First-principles data

When SnSb [P4/mmm] (+0.75% uniaxial strain parallel to [110]) is calculated with PBE+D3(BJ), the N(E) within ~0.2 eV of E_F is 0.539 states/eV per atom, the total energy per atom referenced to zero strain is 0.064 meV/atom and the uniaxial stress σ (positive in tension) is 0.100 GPa.

Experiment gives CoFe (Pm-3m) an ordered moment of 2.8 μB (for Fe, ordered alloy, approximate, neutron diffraction and magnetization). When B2 CoFe [Pm-3m] is calculated with PBE, the N(E) within ~0.2 eV of E_F is 0.719 states/eV per atom, the ⟨v_F⟩ is 3.853 10⁵ m/s, the spin polarization ratio near the Fermi energy is -57.40 % and the largest on-site spin moment is 2.785 μB.